Calculated properties

Crystal & Symmetry & System & Theory & Remark & Result \\
\hline
GaInZnO$_4$ & R3m & Cr-for-Zn substitution (Cr$_\text{Zn}$) & r2SCAN & - & nearest-neighbour Cr–O distance, charge state +1 1.92 Å; Δr(Cr) from the lattice site, q = +1 0.18 Å \\
cubic TiSrO$_3$ & - & Cr-for-Ti substitution (Cr$_\text{Ti}$) & r2SCAN & - & nearest-neighbour Cr–O distance, charge state +2 1.82 Å; Δr(Cr) from the lattice site, q = +2 0.01 Å; nearest-neighbour Cr–O distance, charge state 0 1.90 Å; Δr(Cr) from the lattice site, q = 0 0.00 Å; nearest-neighbour Cr–O distance, charge state -1 1.97 Å; Δr(Cr) from the lattice site, q = -1 0.00 Å \\
monoclinic ZrO$_2$ & - & Cr interstitial defect (Cr$_\text{i}$) & HSE06 & - & nearest-neighbour Cr–O distance, charge state +4 1.78 Å; nearest-neighbour Cr–O distance, charge state +3 1.90 Å; nearest-neighbour Cr–O distance, charge state +2 1.93 Å; nearest-neighbour Cr–O distance, charge state +1 1.97 Å; nearest-neighbour Cr–O distance, charge state 0 1.99 Å; nearest-neighbour Cr–O distance, charge state -1 2.00 Å \\
HfO$_2$ & P4$_2$/nmc & Cr interstitial defect (Cr$_\text{i}$) & HSE06 & this charge state isn't settled & nearest-neighbour Cr–O distance, charge state +6 1.73 Å; nearest-neighbour Cr–O distance, charge state +5 1.77 Å; nearest-neighbour Cr–O distance, charge state +3 1.92 Å; nearest-neighbour Cr–O distance, charge state +1 2.04 Å; nearest-neighbour Cr–O distance, charge state 0 2.03 Å \\
bixbyite Sc$_2$O$_3$ & - & Cr-for-Sc substitution (Cr$_\text{Sc}$), lattice site of multiplicity 8 and Wyckoff letter a, bonded to 6 O, bond lengths averaging 2.12 Å & HSE06 & - & nearest-neighbour Cr–O distance, charge state -1 2.09 Å; Δr(Cr) from the lattice site, q = -1 0.00 Å \\
Pb2ZrTiO6 & R3m & interstitial Cr & DD-RSH-CAM & this charge state isn't settled & nearest-neighbour Cr–O distance, charge state +6 1.79 Å; nearest-neighbour Cr–O distance, charge state +4 1.82 Å; nearest-neighbour Cr–O distance, charge state +3 1.92 Å; nearest-neighbour Cr–O distance, charge state +2 1.98 Å \\
ZrHfO$_4$ & P$\bar{1}$ & Cr-for-Hf substitution (Cr$_\text{Hf}$), chemically ordered alloy & DD-RSH-CAM & - & nearest-neighbour Cr–O distance, charge state -2 1.99 Å; Δr(Cr) from the lattice site, q = -2 0.50 Å \\
α-Al$_2$O$_3$ & - & Cr-for-Al substitution (Cr$_\text{Al}$) & DD-RSH-CAM & - & nearest-neighbour Cr–O distance, charge state +2 1.79 Å; Δr(Cr) from the lattice site, q = +2 0.13 Å; nearest-neighbour Cr–O distance, charge state +1 1.84 Å; Δr(Cr) from the lattice site, q = +1 0.03 Å; nearest-neighbour Cr–O distance, charge state 0 1.94 Å; Δr(Cr) from the lattice site, q = 0 0.04 Å \\